First-principles data

r2SCAN predicts that an In atom (bonded to 6 O at 2.13 to 2.28 Å) in amorphous In-Ga-Zn-O (In:Ga:Zn = 4:2:3) (melt-quench model no. 1, without defects) (remark: such values missed their lab check, which had only other elements; a learned potential made the glass) has a quadrupole coupling C_Q of ¹¹⁵In of -121 MHz and a field-gradient asymmetry η of 0.82. PBEsol ΔSCF on r2SCAN+rVV10 geometries gives an O atom (in a molecule with no bond to the surface; bonded to C and Si) of intact adsorbed Si(nPr)(OMe)3 on SiO₂ (amorphous, 4.1 surface OH per nm²) (at a coverage of 0.69/nm²) (remark: not checked against measurements; one small patch, and a learned potential made the glass; the surface is metastable, as it has a lower form) a core-level O 1s binding-energy shift (relative to O bonded to C and Si in gaseous Si(nPr)(OMe)3) of 0.08 eV. transition-state theory on CCSD(T)//PBE0-D3(BJ) predicts that the gas-phase reaction Hf(OMe)3(OiPr) → Hf(OH)(OMe)3 + propene (remark: not checked against measurements) has a log10 of the high-pressure rate constant in s⁻¹ (200 °C) of -16.9, a log10 of the high-pressure rate constant in s⁻¹ (300 °C) of -11.6 and a log10 of the high-pressure rate constant in s⁻¹ (400 °C) of -7.8. HSE06 gives a substitutional nitrogen impurity (N_O) in an amorphous oxide of In and Ga in the atomic ratio 1:5 (O site, first coordination shell in the undefected structure: 3 Ga at 1.83, 1.95, 1.95 Å) (remark: a learned potential made the glass; not checked against measurements, and a related check on crystals missed; a single hole may be bound too weakly; one site in one model) an effective correlation energy U of 0.55 eV.